Relaxed structures from a DFT study of vanadium (V, which isn't a vacancy) on Mg's site in MgZn3Se4 (P-43m)

They can include metastable forms and reference structures, such as a clean host or a free molecule. Learned potentials proposed many of the starting structures, and made any amorphous part.

A periodic cell (Mg5Se24VZn18, charge +3), relaxed in r2SCAN with forces of up to 0.22 eV/Å left:
48
Lattice="-5.7376 -5.7376 5.7376 -5.7376 5.7376 5.7376 -5.7376 0 -11.4751" pbc="T T T"
Se -7.225 1.497 -7.173
Zn -8.522 -2.802 -5.839
Mg -5.757 0.005 -5.676
Zn -8.559 2.832 -5.607
Se -10.128 -4.367 -4.392
Se -7.239 -1.505 -4.257
Se -10.013 1.447 -4.275
Zn -2.942 -0.113 -2.934
Zn -8.593 -0.014 -2.852
Zn -11.56 -2.795 -2.79
Zn -11.329 2.84 -2.813
Zn -5.739 2.848 -2.843
Se -7.22 -4.273 -1.514
Se -9.974 -1.522 -1.491
Se -4.308 -1.452 -1.457
Se -12.905 1.494 -1.503
Se -7.222 1.47 -1.474
Se -10.017 4.302 -1.433
Zn -8.606 -2.932 -0.001
Mg -11.412 -0.003 -0.03
Mg -5.801 -0.004 0.024
Zn -8.601 2.85 0.001
Se -1.346 -1.321 1.344
Se -12.902 -1.455 1.449
Se -7.19 4.302 1.435
Se -9.992 -4.274 1.512
Se -7.234 -1.525 1.488
Se -9.987 1.468 1.466
Se -4.307 1.496 1.491
Zn -5.649 -2.802 2.779
Zn -8.615 -0.014 2.845
Zn -11.469 2.842 2.84
Zn -5.868 2.843 2.815
Zn -14.257 -0.124 2.937
Zn -2.926 0.121 2.924
Se -4.243 -1.465 4.233
Se -9.973 -1.496 4.253
Se -7.195 1.446 4.266
Se -7.087 -4.367 4.387
Zn -8.651 2.828 5.594
V -5.745 -5.709 5.728
Mg -11.456 0.007 5.675
Mg -5.736 -0.018 5.73
Zn -8.688 -2.804 5.823
Se -7.232 -1.459 7.228
Se -9.981 1.497 7.166
Zn -8.548 0.119 8.541
Se -10.135 -1.319 10.126

A periodic cell (Mg5Se24VZn18, charge +1, atomic moments summing to 1.8 μB), relaxed in r2SCAN with forces of up to 0.19 eV/Å left:
48
Lattice="-5.7376 -5.7376 5.7376 -5.7376 5.7376 5.7376 -5.7376 0 -11.4751" pbc="T T T"
Zn -8.619 0.055 -8.591
Se -7.216 1.49 -7.187
Zn -8.59 -2.858 -5.777
Mg -5.747 0.001 -5.714
Zn -8.602 2.872 -5.692
Se -10.046 -4.308 -4.313
Se -12.954 -1.465 -4.256
Se -7.226 -1.489 -4.271
Se -10.009 1.465 -4.27
Zn -11.501 -2.859 -2.853
Zn -8.602 -0.008 -2.867
Zn -2.89 -0.04 -2.883
Zn -11.422 2.881 -2.865
Zn -5.734 2.856 -2.859
Se -7.215 -4.273 -1.49
Se -9.997 -1.493 -1.487
Se -4.29 -1.463 -1.471
Se -12.924 1.493 -1.492
Se -7.21 1.463 -1.47
Se -10.003 4.286 -1.458
Se -15.775 -1.411 -1.435
Zn -8.605 -2.885 -0.005
Mg -11.455 -0.001 -0.023
Mg -5.756 -0.001 0.017
Zn -8.604 2.857 -0.004
Se -1.437 -1.416 1.431
Se -9.994 -4.272 1.484
Se -12.921 -1.467 1.461
Se -7.214 -1.494 1.48
Se -9.999 1.463 1.463
Se -4.287 1.492 1.486
Se -7.205 4.283 1.453
Zn -5.707 -2.853 2.847
Zn -14.315 -0.043 2.874
Zn -8.609 -0.009 2.86
Zn -11.475 2.854 2.852
Zn -5.786 2.88 2.862
Se -4.254 -1.461 4.25
Se -7.163 -4.306 4.307
Se -9.986 -1.489 4.266
Se -7.202 1.464 4.264
V -5.739 -5.733 5.737
Mg -11.464 0.002 5.711
Mg -5.737 -0.005 5.735
Zn -8.61 2.874 5.682
Zn -8.621 -2.86 5.769
Se -9.994 1.493 7.183
Zn -8.586 0.055 8.58

A periodic cell (Mg5Se24VZn18, charge -1, atomic moments summing to 3.1 μB), relaxed in r2SCAN with forces of up to 0.11 eV/Å left:
48
Lattice="-5.7376 -5.7376 5.7376 -5.7376 5.7376 5.7376 -5.7376 0 -11.4751" pbc="T T T"
Se -7.225 1.477 -7.213
Mg -5.761 0.005 -5.759
Zn -8.615 2.92 -5.765
Zn -8.629 -2.914 -5.718
Se -12.912 -1.501 -4.297
Se -7.21 -1.471 -4.274
Se -10.009 1.502 -4.278
Se -9.977 -4.316 -4.235
Zn -11.447 -2.91 -2.887
Zn -5.744 -2.869 -2.865
Zn -14.312 -0.031 -2.899
Zn -8.615 0.008 -2.891
Zn -2.888 -0.002 -2.903
Zn -11.508 2.91 -2.885
Se -10.003 -1.455 -1.475
Se -4.28 -1.462 -1.48
Se -12.941 1.469 -1.48
Se -7.204 1.467 -1.48
Se -10.005 4.265 -1.456
Se -7.186 -4.257 -1.439
Zn -8.604 -2.848 -0.003
Mg -11.478 0.008 -0.008
Mg -5.734 0.004 0.004
Zn -8.604 2.861 -0.004
Se -10.026 -4.257 1.433
Se -12.929 -1.461 1.476
Se -7.206 -1.461 1.475
Se -1.483 -1.41 1.483
Se -10.005 1.468 1.474
Se -4.267 1.466 1.469
Se -7.206 4.266 1.451
Zn -11.465 -2.867 2.86
Zn -5.764 -2.917 2.886
Zn -14.323 -0.002 2.896
Zn -8.594 0.009 2.883
Zn -2.899 -0.029 2.894
Zn -5.703 2.902 2.869
Se -7.242 -4.317 4.237
Se -10.005 -1.464 4.267
Se -4.3 -1.504 4.293
Se -7.201 1.502 4.271
Zn -8.584 -2.906 5.712
Mg -5.737 0.011 5.735
Mg -11.452 0.008 5.755
Zn -8.588 2.922 5.762
Se -9.983 1.479 7.208
Se -9.982 -1.429 9.976
V -11.462 0.01 11.46

A periodic cell (Mg5Se24VZn18, charge -3), relaxed in r2SCAN:
48
Lattice="-5.7376 -5.7376 5.7376 -5.7376 5.7376 5.7376 -5.7376 0 -11.4751" pbc="T T T"
Se -6.997 -1.226 -10.206
Se -7.202 1.551 -7.203
Zn -9.292 -3.736 -6.303
Mg -11.313 -0.02 -5.887
Zn -8.661 2.947 -5.792
Mg -5.858 -0.008 -5.705
Se -7.291 -1.488 -4.279
Se -9.994 1.511 -4.289
Se -9.985 -4.295 -4.04
Zn -14.16 -0.071 -3.031
Zn -11.484 2.987 -2.983
Zn -8.548 0.027 -2.893
Zn -3.018 -0.003 -2.882
Zn -11.418 -2.827 -2.818
Zn -5.855 -2.779 -2.846
Se -12.831 1.468 -1.6
Se -15.687 -1.314 -1.518
Se -7.236 -4.222 -1.37
Se -4.339 -1.468 -1.421
Se -10.002 -1.363 -1.424
Se -7.207 1.527 -1.429
Se -10.047 4.261 -1.398
Mg -11.497 0.081 0.025
Zn -8.599 -2.729 0.081
Mg -5.788 0.009 0.085
Zn -8.631 2.892 0.062
Se -10.088 -4.225 1.421
Se -12.968 -1.411 1.494
Se -10.053 1.53 1.54
Se -4.289 1.543 1.461
Se -7.229 4.317 1.507
Se -7.178 -1.471 1.55
Zn -8.563 0.026 2.825
Zn -2.78 0.057 2.778
Zn -11.49 -2.821 2.877
Zn -5.675 2.936 2.939
Zn -14.349 -0.01 2.998
Zn -5.195 -3.835 3.501
Se -4.135 -1.387 4.104
Se -7.471 -4.288 4.239
Se -10.055 -1.371 4.254
Se -7.176 1.509 4.274
V -5.532 -5.407 5.51
Zn -8.669 -2.828 5.696
Zn -8.484 3.016 5.737
Mg -11.478 0.063 5.791
Se -7.05 -1.524 7.05
Se -9.835 1.458 7.078

A periodic cell (Mg5Se24VZn18, charge -3, atomic moments summing to 2.9 μB), relaxed in r2SCAN:
48
Lattice="-5.7376 -5.7376 5.7376 -5.7376 5.7376 5.7376 -5.7376 0 -11.4751" pbc="T T T"
Se -7.202 1.417 -7.265
Se -10.061 4.282 -7.143
V -11.452 -5.629 -5.757
Mg -5.722 0.007 -5.78
Zn -8.613 2.856 -5.807
Zn -8.629 -2.901 -5.718
Se -10.007 -4.248 -4.26
Se -7.178 -1.451 -4.284
Se -10.016 1.485 -4.275
Zn -11.455 -2.886 -2.882
Zn -5.717 -2.854 -2.859
Zn -8.599 0.013 -2.895
Zn -2.855 0.054 -2.891
Zn -11.555 2.876 -2.886
Zn -14.391 -0.086 -2.81
Se -4.226 -1.478 -1.472
Se -10.014 -1.416 -1.467
Se -12.979 1.425 -1.45
Se -7.189 1.459 -1.468
Se -10.012 4.245 -1.491
Se -7.176 -4.219 -1.421
Zn -8.607 -2.807 0.001
Mg -11.51 -0.008 0.02
Mg -5.703 -0.017 -0.025
Zn -8.596 2.871 -0.007
Se -10.037 -4.218 1.423
Se -4.221 1.406 1.439
Se -12.993 -1.465 1.461
Se -7.194 -1.422 1.471
Se -10.016 1.465 1.456
Se -7.188 4.239 1.488
Zn -11.5 -2.844 2.847
Zn -2.823 -0.109 2.81
Zn -5.763 -2.9 2.893
Zn -8.61 0.019 2.884
Zn -14.352 0.061 2.883
Zn -5.646 2.852 2.864
Se -7.212 -4.252 4.271
Se -4.284 -1.488 4.281
Se -10.035 -1.439 4.27
Se -7.197 1.485 4.269
Zn -8.594 -2.885 5.713
Mg -5.74 -0.001 5.737
Mg -11.487 0.007 5.777
Zn -8.594 2.861 5.801
Se -7.137 4.302 7.116
Se -7.199 -1.478 7.2
Se -10.012 1.429 7.259

A periodic cell (Mg5Se24VZn18, charge -2, atomic moments summing to 3.5 μB), relaxed in r2SCAN:
48
Lattice="-5.7376 -5.7376 5.7376 -5.7376 5.7376 5.7376 -5.7376 0 -11.4751" pbc="T T T"
Se -7.19 1.438 -7.247
Se -10.025 4.275 -7.182
Mg -5.723 0.01 -5.766
Zn -8.616 2.857 -5.804
Zn -8.627 -2.895 -5.713
Se -10.005 -4.285 -4.289
Se -7.184 -1.438 -4.267
Se -10.009 1.476 -4.277
Zn -11.437 -2.907 -2.907
Zn -8.601 0.023 -2.882
Zn -2.846 0.032 -2.855
Zn -11.527 2.879 -2.896
Zn -5.74 -2.84 -2.85
Zn -14.359 -0.063 -2.843
Se -4.248 -1.472 -1.462
Se -10.009 -1.427 -1.47
Se -12.962 1.454 -1.459
Se -7.186 1.484 -1.475
Se -10 4.259 -1.485
Se -7.201 -4.236 -1.44
Zn -8.606 -2.807 -0.002
Mg -11.499 0.007 0.006
Mg -5.716 0.004 -0.009
Zn -8.604 2.875 -0.005
Se -10.008 -4.24 1.439
Se -12.964 -1.474 1.455
Se -7.203 -1.43 1.469
Se -4.25 1.449 1.453
Se -10.023 1.485 1.468
Se -7.208 4.255 1.477
Zn -11.47 -2.84 2.842
Zn -2.849 -0.064 2.834
Zn -14.356 0.038 2.847
Zn -5.77 -2.909 2.903
Zn -8.608 0.024 2.874
Zn -5.685 2.872 2.887
Se -7.204 -4.285 4.284
Se -4.281 -1.493 4.278
Se -10.03 -1.434 4.261
Se -7.205 1.476 4.275
V -5.726 -5.714 5.726
Zn -8.587 -2.895 5.705
Mg -5.737 -0.014 5.736
Mg -11.489 0.012 5.764
Zn -8.594 2.863 5.799
Se -7.193 -1.495 7.192
Se -10.019 1.441 7.24
Se -7.178 4.284 7.167

A periodic cell (Mg5Se24VZn18, atomic moments summing to 2.6 μB), relaxed in r2SCAN with forces of up to 0.19 eV/Å left:
48
Lattice="-5.7376 -5.7376 5.7376 -5.7376 5.7376 5.7376 -5.7376 0 -11.4751" pbc="T T T"
Zn -8.663 0.041 -8.546
Se -7.193 1.478 -7.197
Zn -8.633 -2.893 -5.74
Mg -5.741 0 -5.719
Zn -8.572 2.883 -5.738
Se -10.051 -4.314 -4.308
Se -7.225 -1.485 -4.277
Se -10.002 1.506 -4.27
Zn -11.468 -2.883 -2.891
Zn -8.611 -0.003 -2.881
Zn -2.86 -0.002 -2.856
Zn -11.471 2.915 -2.866
Zn -5.73 2.864 -2.864
Se -15.647 -1.462 -1.558
Se -7.217 -4.268 -1.487
Se -10.001 -1.481 -1.483
Se -4.292 -1.456 -1.479
Se -12.928 1.493 -1.483
Se -7.211 1.465 -1.475
Se -9.998 4.284 -1.455
Zn -8.606 -2.875 -0.002
Mg -11.463 0.005 -0.02
Mg -5.753 -0.001 0.014
Zn -8.602 2.863 -0.003
Se -9.996 -4.269 1.481
Se -12.921 -1.457 1.471
Se -7.211 -1.485 1.484
Se -1.54 -1.421 1.531
Se -9.999 1.466 1.467
Se -4.282 1.482 1.47
Se -7.21 4.285 1.453
Zn -5.743 2.893 2.849
Zn -5.747 -2.891 2.892
Zn -14.353 -0.003 2.852
Zn -8.601 -0.002 2.875
Zn -11.48 2.862 2.857
Se -7.173 -4.314 4.316
Se -9.994 -1.476 4.273
Se -4.294 -1.471 4.288
Se -7.21 1.505 4.269
Zn -8.588 -2.884 5.737
Mg -11.47 0.009 5.72
Mg -5.735 0.032 5.735
Zn -8.622 2.908 5.734
V -5.716 5.582 5.714
Se -7.179 -1.469 7.18
Se -10.007 1.49 7.191
Zn -8.545 0.044 8.539

A periodic cell (Mg5Se24VZn18, charge +2, atomic moments summing to 1 μB), relaxed in r2SCAN with forces of up to 0.18 eV/Å left:
48
Lattice="-5.7376 -5.7376 5.7376 -5.7376 5.7376 5.7376 -5.7376 0 -11.4751" pbc="T T T"
Zn -8.628 0.078 -8.582
Se -7.22 1.488 -7.184
Zn -8.552 -2.833 -5.811
Mg -5.75 0.005 -5.695
Zn -8.572 2.854 -5.653
Se -10.101 -4.309 -4.37
Se -7.233 -1.493 -4.268
Se -10.003 1.456 -4.277
Se -12.965 -1.46 -4.244
Zn -2.908 -0.08 -2.904
Zn -8.596 -0.01 -2.857
Zn -11.375 2.86 -2.852
Zn -11.528 -2.832 -2.825
Zn -5.736 2.854 -2.85
Se -7.224 -4.274 -1.51
Se -9.988 -1.505 -1.488
Se -4.301 -1.457 -1.466
Se -12.913 1.49 -1.504
Se -7.215 1.468 -1.47
Se -10.014 4.292 -1.447
Zn -8.603 -2.904 -0.003
Mg -11.436 -0.001 -0.028
Mg -5.775 0 0.023
Zn -8.605 2.858 -0.003
Se -7.198 4.294 1.442
Se -9.987 -4.273 1.503
Se -12.911 -1.457 1.46
Se -7.219 -1.507 1.484
Se -9.994 1.467 1.463
Se -4.298 1.493 1.498
Zn -5.678 -2.836 2.814
Zn -8.612 -0.009 2.85
Zn -11.474 2.851 2.842
Zn -5.828 2.872 2.846
Zn -14.304 -0.08 2.898
Se -4.243 -1.465 4.236
Se -9.978 -1.49 4.261
Se -7.203 1.461 4.267
Se -7.109 -4.309 4.364
Se -4.365 4.338 4.366
Zn -8.638 2.855 5.644
V -5.742 -5.724 5.74
Mg -11.462 0.005 5.69
Mg -5.735 -0.009 5.731
Zn -8.659 -2.831 5.803
Se -7.111 4.33 7.111
Se -9.988 1.486 7.176
Zn -8.58 0.079 8.573

A periodic cell (Mg5Se24VZn18, charge -1, atomic moments summing to 3.1 μB), relaxed in r2SCAN with forces of up to 0.14 eV/Å left:
48
Lattice="-5.7376 -5.7376 5.7376 -5.7376 5.7376 5.7376 -5.7376 0 -11.4751" pbc="T T T"
Se -7.227 1.49 -7.22
Mg -5.757 0.012 -5.78
Zn -8.631 2.926 -5.776
Zn -8.609 -2.908 -5.725
Se -7.191 -1.462 -4.277
Se -10.003 1.491 -4.29
Se -9.944 -4.282 -4.206
Zn -11.449 -2.896 -2.881
Zn -5.737 -2.866 -2.863
Zn -14.315 -0.025 -2.885
Zn -8.599 0.016 -2.898
Zn -2.899 0.003 -2.928
Zn -11.496 2.92 -2.917
Se -4.266 -1.459 -1.484
Se -9.994 -1.435 -1.476
Se -12.923 1.488 -1.495
Se -7.192 1.475 -1.488
Se -9.995 4.263 -1.465
Se -7.175 -4.254 -1.431
Zn -8.596 -2.829 -0.01
Mg -11.475 0.02 -0.012
Mg -5.721 0.016 -0.004
Zn -8.598 2.859 -0.007
Se -10.027 -4.248 1.412
Se -1.451 -1.387 1.444
Se -12.931 -1.456 1.467
Se -7.194 -1.446 1.464
Se -10.001 1.472 1.472
Se -4.264 1.477 1.472
Se -7.202 4.264 1.455
Zn -11.458 -2.858 2.849
Zn -5.75 -2.911 2.869
Zn -14.303 -0.004 2.908
Zn -8.588 0.008 2.876
Zn -2.869 -0.028 2.864
Zn -5.695 2.906 2.889
Se -7.267 -4.283 4.202
Se -10.009 -1.452 4.261
Se -4.277 -1.509 4.274
Se -7.189 1.485 4.268
V -5.725 -5.614 5.721
Zn -8.592 -2.9 5.712
Mg -5.726 -0.01 5.727
Mg -11.444 0.012 5.764
Zn -8.564 2.915 5.755
Se -7.178 -1.5 7.178
Se -9.967 1.488 7.204
Se -10.004 -1.396 9.997

A periodic cell (Mg11Se48VZn36, charge +1, atomic moments summing to 1.8 μB), relaxed in r2SCAN:
96
Lattice="5.7376 11.4751 5.7376 5.7376 5.7376 -11.4751 -5.7376 11.4751 -5.7376" pbc="T T T"
Zn 0.042 14.343 -14.321
Se 1.472 15.757 -12.931
Mg -0.001 11.48 -11.473
Zn 2.876 14.351 -11.466
Mg -0.004 17.215 -11.458
Zn 2.857 20.073 -11.478
Zn 2.866 8.631 -11.431
Se 4.271 10.031 -10.005
Se 1.467 12.954 -10.009
Se -1.473 15.747 -9.997
Se 4.265 15.76 -10.006
Se 1.462 18.686 -10.006
Se 4.268 21.473 -10.016
Zn 2.861 5.788 -8.585
Zn -0.009 8.623 -8.593
Zn 5.693 8.626 -8.6
Zn -2.847 11.528 -8.612
Zn 2.863 11.495 -8.601
Zn 0.014 14.359 -8.607
Zn 5.724 14.351 -8.617
Zn 2.859 17.217 -8.607
Zn 5.729 20.078 -8.604
Zn 2.872 22.948 -8.62
Se 4.274 7.218 -7.193
Se 1.478 10.009 -7.211
Se 7.198 9.992 -7.224
Se -1.455 12.956 -7.2
Se 4.274 12.952 -7.208
Se 1.468 15.755 -7.196
Se 7.198 15.756 -7.208
Se 4.258 18.688 -7.201
Se 1.469 21.492 -7.217
Se 7.216 21.467 -7.195
Se 4.277 24.434 -7.224
Zn 8.596 14.347 -5.775
Zn -2.862 14.365 -5.782
Zn 2.882 2.886 -5.746
Mg 0.002 5.743 -5.738
Zn -2.845 8.608 -5.695
Zn 2.867 8.621 -5.725
V -5.731 11.476 -5.73
Mg 0.018 11.477 -5.742
Mg 5.746 11.481 -5.746
Zn 2.868 14.343 -5.743
Mg -0.007 17.219 -5.729
Mg 5.725 17.223 -5.733
Zn 2.854 20.087 -5.743
Se 1.467 7.216 -4.27
Se -1.455 10.02 -4.265
Se 4.279 10.016 -4.27
Se -4.322 12.9 -4.323
Se 1.47 12.948 -4.275
Se 7.225 12.964 -4.283
Se -1.486 15.731 -4.276
Se 4.259 15.755 -4.269
Se 10.061 15.806 -4.314
Se 7.2 18.696 -4.262
Se 4.247 21.493 -4.257
Se 1.455 18.702 -4.249
Zn 0.045 2.893 -2.872
Zn -2.855 5.728 -2.855
Zn 2.875 5.757 -2.874
Zn 0.011 8.613 -2.861
Zn 5.732 8.606 -2.87
Zn -2.856 11.445 -2.855
Zn 2.868 11.479 -2.879
Zn -0.003 14.335 -2.88
Zn 5.732 14.349 -2.883
Zn 2.855 17.21 -2.865
Zn -0.038 20.085 -2.878
Se 1.471 4.294 -1.466
Se -1.471 7.222 -1.472
Se 4.268 7.214 -1.463
Se 1.47 10.023 -1.472
Se -1.48 12.941 -1.48
Se 4.274 12.95 -1.479
Se 1.46 15.735 -1.469
Se 7.218 15.755 -1.49
Se -1.474 18.677 -1.474
Se 4.25 18.697 -1.46
Se 1.423 21.545 -1.414
Mg 0.001 5.767 0.001
Zn 2.858 8.613 -0.013
Mg 0.002 11.485 0.003
Mg 5.742 11.485 -0.012
Zn 2.871 14.34 -0.009
Mg 0.003 17.21 0.002
Se 1.471 7.223 1.471
Se 4.268 10.018 1.461
Se 1.482 12.947 1.482
Se 7.213 12.959 1.463
Se 4.281 15.729 1.479
Se 1.478 18.681 1.478
Zn 2.854 5.731 2.854
Zn 2.86 11.45 2.861
Se 4.333 12.895 4.333

A periodic cell (Mg11Se48VZn36, atomic moments summing to 2.6 μB), relaxed in r2SCAN:
96
Lattice="5.7376 11.4751 5.7376 5.7376 5.7376 -11.4751 -5.7376 11.4751 -5.7376" pbc="T T T"
Se 1.397 18.652 -15.784
Zn 2.844 17.239 -14.363
Zn 2.862 11.497 -14.347
Zn -0.012 14.393 -14.339
Se 1.47 15.768 -12.94
Se 4.269 24.451 -12.935
Zn 2.872 8.605 -11.471
Mg 0.017 11.491 -11.496
Zn 2.872 14.364 -11.475
Mg -0.001 17.233 -11.469
Zn 2.867 20.101 -11.479
Se 4.265 10.018 -10.009
Se 1.471 12.959 -10.013
Se -1.469 15.758 -10.006
Se 4.268 15.765 -10.007
Se 1.468 18.703 -10.006
Se 4.27 21.503 -10.011
Se 7.2 24.459 -10.005
Zn 2.833 5.79 -8.56
Zn -0.007 8.629 -8.607
Zn 5.726 8.604 -8.617
Zn -2.816 11.528 -8.649
Zn 2.867 11.482 -8.613
Zn 8.604 11.493 -8.601
Zn 0.01 14.365 -8.611
Zn 5.732 14.358 -8.611
Zn 2.866 17.231 -8.609
Zn 8.627 17.235 -8.574
Zn 5.737 20.099 -8.612
Zn 2.867 22.967 -8.608
Se 4.262 7.234 -7.184
Se 1.467 10.021 -7.205
Se 7.203 10.013 -7.217
Se -1.458 12.97 -7.203
Se 4.269 12.952 -7.211
Se 1.473 15.76 -7.209
Se 7.203 15.759 -7.205
Se 4.272 18.699 -7.212
Se 1.465 21.497 -7.211
Se 7.218 21.488 -7.214
Se 4.269 24.444 -7.213
Se 10.047 18.649 -7.127
Zn 2.865 2.888 -5.739
Mg -0.011 5.739 -5.716
Zn -2.841 8.622 -5.727
Zn 2.861 8.631 -5.718
Mg 0.006 11.494 -5.738
Mg 5.744 11.487 -5.742
Zn -2.899 14.33 -5.727
Zn 2.869 14.352 -5.744
Zn 8.613 14.391 -5.719
Mg -0.012 17.212 -5.737
Mg 5.734 17.228 -5.737
Zn 2.865 20.094 -5.749
Se 1.461 7.22 -4.261
Se -1.464 10.032 -4.263
Se 4.269 10.029 -4.262
Se 1.468 12.965 -4.267
Se 7.211 12.969 -4.271
Se -1.489 15.747 -4.267
Se 4.264 15.757 -4.272
Se 1.467 18.688 -4.281
Se 7.193 18.702 -4.264
Se 4.286 21.496 -4.296
Se 9.981 15.831 -4.234
Zn 2.858 5.738 -2.865
Zn 0.003 8.629 -2.86
Zn 5.729 8.616 -2.865
Zn 2.868 11.496 -2.868
Zn -0.005 14.363 -2.869
Zn 5.727 14.356 -2.87
Zn 2.865 17.225 -2.872
Zn -0.006 20.087 -2.891
Se 1.462 4.27 -1.466
Se -1.469 7.224 -1.468
Se 4.261 7.214 -1.466
Se 1.47 10.029 -1.466
Se -1.479 12.958 -1.478
Se 4.264 12.962 -1.463
Se 1.464 15.764 -1.467
Se 7.188 15.753 -1.456
Se 4.274 18.688 -1.465
Se 1.552 21.473 -1.55
Mg -0.001 5.747 0
Zn 2.865 8.623 -0.002
Mg 0 11.499 0.002
Mg 5.738 11.49 -0.002
Zn 2.863 14.363 0.004
Mg 0.002 17.241 0.002
V 0.053 22.829 -0.047
Se 1.466 7.222 1.467
Se 4.266 10.027 1.47
Se 1.481 12.954 1.483
Se 7.203 12.963 1.467
Se 4.263 15.743 1.492
Zn 5.721 14.322 2.9

A periodic cell (Mg11Se48VZn36, charge +2, atomic moments summing to 1 μB), relaxed in r2SCAN:
96
Lattice="5.7376 11.4751 5.7376 5.7376 5.7376 -11.4751 -5.7376 11.4751 -5.7376" pbc="T T T"
Zn 2.896 11.473 -14.315
Zn 0.073 14.319 -14.314
Zn 2.893 17.153 -14.318
Se 1.462 15.753 -12.924
V 5.737 5.737 -11.473
Zn 2.859 20.066 -11.472
Zn 2.833 8.65 -11.396
Zn 2.885 14.355 -11.449
Mg -0.005 17.224 -11.449
Se 4.272 10.035 -10.011
Se 1.463 12.954 -10.007
Se -1.477 15.754 -9.999
Se 4.267 15.768 -9.998
Se 1.463 18.69 -9.999
Se 4.267 21.467 -10.01
Se 7.208 24.397 -10.002
Zn 2.834 5.821 -8.567
Zn -0.023 8.642 -8.587
Zn 5.664 8.642 -8.582
Zn 2.868 11.511 -8.589
Zn -2.832 11.559 -8.641
Zn 0.026 14.388 -8.616
Zn 5.719 14.351 -8.618
Zn 2.858 17.228 -8.6
Zn 8.583 17.168 -8.625
Zn 5.724 20.068 -8.602
Zn 2.87 22.946 -8.626
Se 4.268 7.22 -7.186
Se 1.476 10.017 -7.213
Se 7.209 9.979 -7.237
Se -1.45 12.958 -7.207
Se 4.28 12.957 -7.2
Se 1.464 15.767 -7.19
Se 7.194 15.761 -7.197
Se 4.251 18.697 -7.195
Se 1.468 21.496 -7.223
Se 7.225 21.458 -7.201
Se 4.274 24.442 -7.237
Se 10.09 18.583 -7.115
Zn 2.885 2.903 -5.759
Mg 5.762 11.483 -5.751
Zn 8.596 14.34 -5.803
Zn -2.844 14.381 -5.81
Zn -2.84 8.581 -5.661
Zn 2.859 8.649 -5.71
Mg 0.025 11.487 -5.742
Zn 2.864 14.35 -5.748
Mg -0.012 17.222 -5.713
Mg 5.708 17.222 -5.736
Zn 2.839 20.096 -5.746
Mg 5.737 22.954 -5.744
Se -4.35 12.841 -4.353
Se 1.467 7.216 -4.274
Se -1.45 10.017 -4.275
Se 4.284 10.029 -4.273
Se 1.475 12.953 -4.274
Se 7.242 12.981 -4.285
Se -1.498 15.718 -4.266
Se 4.251 15.758 -4.269
Se 10.085 15.861 -4.334
Se 7.178 18.694 -4.264
Se 4.239 21.497 -4.259
Se 1.452 18.72 -4.231
Zn 0.075 2.91 -2.899
Zn 2.883 5.772 -2.87
Zn 0.025 8.618 -2.853
Zn 5.725 8.612 -2.873
Zn 2.874 11.49 -2.88
Zn 0.003 14.329 -2.878
Zn 5.727 14.357 -2.898
Zn 2.849 17.208 -2.865
Zn -0.068 20.079 -2.879
Se 1.463 4.298 -1.465
Se -1.467 7.231 -1.467
Se 4.274 7.219 -1.458
Se 1.477 10.03 -1.471
Se -1.491 12.94 -1.491
Se 4.279 12.958 -1.485
Se 1.464 15.73 -1.469
Se 7.214 15.758 -1.497
Se -1.464 18.668 -1.464
Se 4.238 18.704 -1.462
Se 1.404 21.599 -1.385
Mg 0.001 5.778 0.002
Zn 2.857 8.614 -0.018
Mg 0 11.489 0
Mg 5.738 11.484 -0.028
Zn 2.872 14.33 -0.012
Mg 0.001 17.185 0.002
Mg 5.73 17.216 0.001
Se 7.209 12.957 1.442
Se 1.472 7.231 1.472
Se 4.275 10.025 1.458
Se 1.488 12.946 1.489
Se 4.272 15.718 1.491
Zn 2.848 5.739 2.848

A periodic cell (Mg5Se24VZn18, charge +3), relaxed in HSE06:
48
Lattice="-5.7376 -5.7376 5.7376 -5.7376 5.7376 5.7376 -5.7376 0 -11.4751" pbc="T T T"
Se -7.226 1.494 -7.161
Zn -8.522 -2.805 -5.844
Mg -5.757 0.008 -5.674
Zn -8.555 2.833 -5.598
Se -10.149 -4.384 -4.412
Se -7.236 -1.505 -4.265
Se -10.014 1.438 -4.278
Zn -2.951 -0.119 -2.938
Zn -8.594 -0.02 -2.855
Zn -11.57 -2.803 -2.789
Zn -11.327 2.838 -2.819
Zn -5.736 2.838 -2.845
Se -7.221 -4.274 -1.51
Se -9.986 -1.519 -1.492
Se -4.321 -1.45 -1.457
Se -12.898 1.493 -1.5
Se -7.223 1.464 -1.471
Se -10.022 4.309 -1.432
Zn -8.606 -2.922 -0.003
Mg -11.412 -0.001 -0.03
Mg -5.801 -0.002 0.023
Zn -8.603 2.852 -0.002
Se -1.328 -1.305 1.328
Se -12.89 -1.45 1.45
Se -7.188 4.31 1.429
Se -9.989 -4.276 1.504
Se -7.225 -1.521 1.487
Se -9.986 1.462 1.464
Se -4.316 1.493 1.49
Zn -5.639 -2.803 2.78
Zn -8.615 -0.02 2.848
Zn -11.472 2.837 2.837
Zn -5.876 2.842 2.814
Zn -14.256 -0.123 2.936
Zn -2.924 0.132 2.925
Se -4.242 -1.455 4.237
Se -9.977 -1.502 4.259
Se -7.193 1.439 4.269
Se -7.063 -4.387 4.407
Zn -8.654 2.833 5.587
V -5.74 -5.711 5.738
Mg -11.455 0.01 5.672
Mg -5.735 -0.019 5.733
Zn -8.689 -2.805 5.835
Se -7.228 -1.453 7.228
Se -9.981 1.495 7.158
Zn -8.544 0.129 8.539
Se -10.15 -1.298 10.145
